DFT results

When Ba2AuSb [P4/mmm] is calculated with PET-OMat-S (machine-learned potential), the formation energy is -0.85 eV/atom.
We ran GGA-PBEsol on tetragonal Al2CaTe4 [P4/nbm] and found that its formation energy is -0.76 eV/atom.
When CuHf2Bi3 [P-4m2] is calculated with GGA-PBEsol, the formation energy is -0.10 eV/atom.
When Ca3CuAl3Si2 [P-62m] is calculated with OFR2, the formation energy is -0.44 eV/atom.